Computed values

Calculations on RbSnBi [Cmc21, orthorhombic] with DFT (PBEsol) yield a volume of 40 Å³ per atom.
With BEEF-vdW, we obtain for SnSi2GeSe8 [C2, monoclinic] a volume of 30 Å³ per atom.